First-principles data

SiO2-SrO-MgO glass (26 mol% SrO and 25 mol% MgO, balance SiO2) was studied in HSE06 hybrid DFT (remark: a learned potential made the glass), where its calculated gap with tail states equals 5.381 eV.

Si0.81Y0.19O1.07N0.55 glass was studied in HSE06 hybrid DFT (remark: a learned potential made the glass), where its calculated gap with tail states equals 4.483 eV.

Al2O3-SiO2-SrO glass (33.6 mol% SiO2 and 20.4 mol% SrO, balance Al2O3) was studied in HSE06 hybrid DFT (remark: a learned potential made the glass), where its calculated gap with tail states equals 5.201 eV.

Within HSE06 hybrid DFT, Si0.69Ta0.21Ti0.1O1.31N0.53 glass (remark: a learned potential made the glass) is found to have a calculated gap with tail states of 3.411 eV.

Within r2SCAN meta-GGA, Si0.77Y0.23ON0.59 glass (remark: a learned potential made the glass) is found to have a calculated gap with tail states of 3.513 eV.